First-principles data

[GGA-PBEsol] tetragonal BeZnSn2As4 [I-4]: volume = 23.4 Å³/atom
[TM] LiScPdSn [F-43m], neutral Sc-on-Li antisite, 32-atom cell (remark: doubtful: the moment doesn't fit the electron count, so bands are partly filled on this k-mesh): net spin moment of the cell = 0.903 μB, largest spin moment on one atom = 0.346 μB